DFT results

ZrHfSi2 (P2_1/m, monoclinic), Ge_Si (next to 3 Hf, 2 Si and 4 Zr), 1 in 16; DFT (PBEsol); density of states within about 0.4 eV of the Fermi energy 0.291 states/eV per atom